Crystal	Space group	System	Theory	Remark	Result	measured
GaAl3B2N6	No. 8	Al_i (q = 0), 36-atom supercell, elemental reference states	GGA-PBE	-	energy of formation 2.08 eV	-
zinc-blende InSb	F-43m	neutral Li interstitial, 32-atom cell, Sb-rich	GGA-PBEsol	doubtful	energy of formation -0.59 eV	-
MgCdS2O8	No. 38	-	r²SCAN+D4	doubtful: it includes the strain energy of another functional's geometry	excess enthalpy over a mechanical mixture of Cmcm MgSO4 and Cmcm CdSO4 29.55 meV atom⁻¹	-
Mn2NH	No. 166	V_N (q = 0), cell size N_atoms = 28	GGA-PBE	-	average DOS within approximately ±0.4 eV of the Fermi level 0.658 states/eV per atom; spin polarization near the Fermi level -5.47 %; total spin magnetic moment of the cell 27.29 Bohr magnetons; maximum spin magnetic moment on a single atom 1.806 Bohr magnetons	-
CoPtNi	P4/nmm	(100) surface, 5.3 Å film	PET-OMat-S (machine-learned potential)	-	specific surface energy 2.00 J/m²	-
GST124	No. 166	-	AM05	-	average DOS within approximately ±0.4 eV of the Fermi level 0.455 states/eV per atom	-
hexagonal close-packed nickel(11-20) surface	-	film thickness 5.0 Å	PET-OMat-S (machine-learned potential)	-	specific surface energy 2.41 J/m²	Ni (Fm-3m): mean surface energy 2.28 J/m² (crystal-vapor)
Si4CGe3	No. 38	V_Si (q = 0) (next to 1 C), cell size N_atoms = 32	GGA-PBEsol	-	largest displacement magnitude among host-lattice atoms 0.696 Å	-